First-principles data

[r²SCAN+rVV10] (0001) face of beta-Si3N4 carrying 6.0 NH2 sites and 6.0 NH sites per nm², gain peak (mostly the N-H stretch of hydrogen-bonded NH2 bonded to Si; the higher in wavenumber of 2 such) in the infrared difference spectrum (after less before, reacting groups only, field normal to the surface, 20 cm-1 line width) of the step N-HfCl(NH2)2* + NH3 → N-Hf(NH2)3* + HCl (earlier: HfCl4 binds at N-H and loses Cl as HCl, then NH3 replaces the grafted group's Cl with NH2, releasing HCl (twice)), supercell cross-section 1.5 nm² (remark: such values missed their lab check in r2SCAN+rVV10; the product may have lower forms): harmonic normal-mode frequency = 3338 cm^-1
[rev-vdW-DF2] hydrogen-terminated silicon (100)-(2×1) with one hydrogen atom at each end of every dimer, band of the antisymmetric C-H stretch of CH3 bonded to O (mixed with the symmetric C-H stretch of CH3 bonded to C; 2 modes per cell) at the reacting site after the step Si-H* + Hf(MeCp)2Me(OMe) → Si-Hf(MeCp)2(OMe)* + CH4, supercell cross-section 1.2 nm² (remark: the product may have lower forms): intensity-weighted ⟨ν̃_harm⟩ = 2952 cm^-1
[DFT (PBEsol)] hydroxylated monoclinic HfO2(-111) slab carrying 2.3 bridging and 2.3 terminal OH groups per square nanometer, band of the bend of OH bonded to two Hf (the higher in wavenumber of 2 such; one mode per cell) at the reacting site before the step O-H* + GaEt3 → O-GaEt2* + C2H6, supercell cross-section 1.3 nm² (remark: such values missed their lab check in r2SCAN+rVV10): harmonic normal-mode frequency = 1147 cm^-1
[r²SCAN+rVV10] α-cristobalite SiO2(101) with a single-silanol density of 4.9 nm⁻², band of the torsion of OH bonded to Zr (one mode per cell) at the reacting site after the step Zr-O-H* + HfCl4 → Zr-O-HfCl3* + HCl (earlier: ZrCl4 binds at O-H and loses Cl as HCl, then H2O replaces the grafted group's Cl with OH, releasing HCl (three times)), supercell cross-section 1.6 nm² (remark: such values missed their lab check in r2SCAN+rVV10; the product may have lower forms; less sure, as it couples to atoms that were held): harmonic normal-mode frequency = 368 cm^-1, harmonic band position after H → D exchange = 294 cm^-1
[r²SCAN+rVV10] diamond(111) with each topmost C atom bonded to one H atom, band of the umbrella of CH3 bonded to N (mixed with the antisymmetric deformation of CH3 bonded to N; 6 modes per cell) at the reacting site after the step C-H* + Hf(NMe2)4 → C-Hf(NMe2)3* + HNMe2, supercell cross-section 0.9 nm² (remark: the product may have lower forms): intensity-weighted ⟨ν̃_harm⟩ = 1440 cm^-1, harmonic band position after H → D exchange = 1090 cm^-1
[rev-vdW-DF2] Ru(0001) with a (2×2) O adlayer at quarter-monolayer coverage in hcp hollows, band of the bend of CH bonded to two C and Ru (the 2nd highest in wavenumber of 5 such; 2 modes per cell) at the reacting site after the step RuCp2 → C10H9Ru* + H* (RuCp2 dissociates at a C-H bond of a ring), supercell cross-section 1.0 nm² (remark: such values missed their lab check in r2SCAN+rVV10; the product may have lower forms): intensity-weighted ⟨ν̃_harm⟩ = 1231 cm^-1
[r²SCAN+rVV10] hydroxylated hexagonal La2O3(0001) surface with 10.0 OH/nm², band of the O-H stretch of weakly hydrogen-bonded OH bonded to Hf and two La (one mode per cell) at the reacting site before the step O-H* + O-HfCl3* → (O)2HfCl2* + HCl (earlier: HfCl4 binds at O-H and loses Cl as HCl), supercell cross-section 1.2 nm² (remark: such values missed their lab check in r2SCAN+rVV10; one of several forms of this termination): harmonic normal-mode frequency = 3696 cm^-1, harmonic band position after H → D exchange = 2689 cm^-1
[PBEsol at r²SCAN's lattice] 4H-carborundum (space group No. 186), boron–fluorine complex (B_C–F_i), 4H polytype, charge +2, Cs symmetry, local vibrational mode: the highest of 2, mainly a stretch of F-B: mode frequency (harmonic) = 1042 cm^-1
[r2SCAN meta-GGA] 2H-molybdenum(IV) sulfide (space group No. 194), fluorine–nitrogen complex (F_S–N_S), 2H polytype, at the measured lattice, charge -1, Cs symmetry, local vibrational mode: the 3rd highest of 5: mode frequency (harmonic) = 567 cm^-1, localised-mode wavenumber in the harmonic approximation for ¹⁵N rather than ¹⁴N on the defect's N site = 551 cm^-1
[r²SCAN+rVV10] hydroxylated α-Al2O3(0001) with a bridging OH density of 15.3 nm⁻², band of the bend of CH bonded to two C (the 9th highest in wavenumber of 9 such; one mode per cell) at the reacting site after the step O-H* + SiPh(OMe)3 → O-SiPh(OMe)2* + MeOH, supercell cross-section 1.4 nm² (remark: such values missed their lab check in r2SCAN+rVV10; the product may have lower forms): harmonic normal-mode frequency = 717 cm^-1, harmonic band position after H → D exchange = 549 cm^-1
[r2SCAN meta-GGA] diamond-cubic germanium (space group No. 227), nitrogen–oxygen complex (N_Ge–O_i), at the measured lattice, charge +1, Cs symmetry, local vibrational mode: the 5th highest of 5: mode frequency (harmonic) = 368 cm^-1, localised-mode wavenumber in the harmonic approximation for ¹⁵N rather than ¹⁴N on the defect's N site = 357 cm^-1
[r2SCAN meta-GGA] zircon (ZrSiO4), phosphorus–hydrogen complex (P_Si–H_i), charge -2, C1 symmetry, local vibrational mode: the highest of 2, mainly a stretch of P-H (remark: the structure may be metastable in r2SCAN): mode frequency (harmonic) = 2552 cm^-1, harmonic wavenumber with deuterium substituted for the hydrogen atom of the defect = 1832 cm^-1